Compound; Symmetry; Case; Theory; Energy relative to the P6̄m2 ordering with 33% unlike pairs [meV per atom]
ZrNbGaC; P6̄m2; ordering with P6̄m2 symmetry, 0% of pairs unlike; PET-OMat-S (machine-learned potential); 9.074